Computed values

When intact adsorbed aniline on bare TiSi2 (001) substrate (C54 phase) (0.64 nm⁻² coverage) is calculated with r2SCAN on r2SCAN+rVV10 geometries (remark: the thin slab distorts; the surface is metastable, as it has a lower form; a bond of the surface opens), the work function with the adsorbate is 3.30 eV.
When the etch step (*O)SiF3 + HCl(g) → *OH + SiClF3(g) (HCl breaking the last Si-O back bond; once the site has reacted with 1 HF) on (0001)-oriented α-quartz (SiO2) with surface fluorine at an areal density of 9.7 atoms/nm² (computational cell spanning 1.44 nm² in the surface plane) is calculated with r2SCAN+rVV10, the zero-point correction to the activation barrier (from the adsorbed state) is -0.02 eV, the zero-point correction to the transition-state energy (relative to the separated reactants) is 0.01 eV, the zero-point correction to the adsorption energy before reaction is 0.03 eV and the zero-point correction to the reaction energy (from the separated reactants to the separated products) is 0.10 eV.
We ran r²SCAN on SiC (polytype 4H, P63mc) with 3.8×10²⁰ cm⁻³ of As impurities at 0.781% occupancy of the Si sublattice (periodic array of neutral dopants, site beside 4 C (quasi-cubic), at the undoped r2SCAN lattice, site symmetry 3m) (remark: not checked against measurements; another form is close in energy, and other methods may prefer it) and found that its lattice strain along c if the cell were freed is 0.037 %, its lattice strain perpendicular to c if the cell were freed is 0.034 %, its linear lattice strain per dopant density is 0.92 Å³ and its calculated change in the band gap from the dopants' lattice strain alone is 0.000 eV.
We ran PBEsol (partly with r2SCAN force constants) + T-matrix and Boltzmann transport on In on Al's site in zinc-blende AlP (F-43m) (neutral, 1e20 defects/cm³) (remark: the same calculation in r2SCAN missed its lab check) and found that its reduction of the lattice thermal conductivity at 300 K is 52 % and its added thermal resistivity at 300 K is 13 m K/kW.
We ran HSE06 on r2SCAN+rVV10 geometries on sphalerite-structure AlN:Sc (27.1 at.% of cations) (fully relaxed, single Al35Sc13N48 SQS) (remark: not checked against measurements) and found that its energy relative to the wurtzite phase is 102.7 meV per formula unit.
When the reaction Mo(C6H6)2 → Mo(C6H6)* + C6H6 on monoclinic ZrO2(-111), hydroxylated (4.5 bridging OH per nm²) (1.33 nm² slab cell, gas phase at 10 Pa) is calculated with transition-state theory on HSE06-D3(BJ)//r2SCAN+rVV10 (remark: r2SCAN+rVV10 missed its lab check on sticking probabilities; a lower path may exist; a structure isn't fully relaxed; from a constrained structure, not a true saddle; with estimated vibrations), the log10 of the net rate per site in s⁻¹, ignoring competing reactions (150 °C) is -15.2, the log10 of the net rate per site in s⁻¹, ignoring competing reactions (250 °C) is -12.3, the log10 of the net rate per site in s⁻¹, ignoring competing reactions (350 °C) is -10.3 and the log10 of the net rate per site in s⁻¹, ignoring competing reactions (450 °C) is -8.9.
When the protolytic elimination of HCl from RhCl(CO)2 + CH3OH to form Rh(CH3O)(CO)2 in the gas phase is calculated with collision-limit rate theory on PW6B95-D3(BJ)//ωB97X-D3(BJ) (remark: the same calculation in ωB97M-V missed its lab check on rates; no saddle was found, and the real rate may be far lower), the log10 of an upper bound on the rate constant in cm³ molecule⁻¹ s⁻¹ (100 °C, high-pressure limit) is -21.0, the log10 of an upper bound on the rate constant in cm³ molecule⁻¹ s⁻¹ (200 °C, high-pressure limit) is -18.7, the log10 of an upper bound on the rate constant in cm³ molecule⁻¹ s⁻¹ (300 °C, high-pressure limit) is -17.1 and the log10 of an upper bound on the rate constant in cm³ molecule⁻¹ s⁻¹ (400 °C, high-pressure limit) is -16.0.
When a 2-atom Al cluster on Si(100)-(2×1):H with one H on each dimer atom (most stable structure found, including reactions with the surface) is calculated with GGA-PBEsol (remark: the same calculation in r2SCAN+rVV10 missed its lab check; it reacts with the surface, and a lower structure may well be missing), the binding energy per atom against isolated adatoms (positive if bound) is 0.46 eV, the energy per atom relative to the bulk metal is 1.58 eV and the binding energy per atom against free atoms (positive if bound) is 2.23 eV.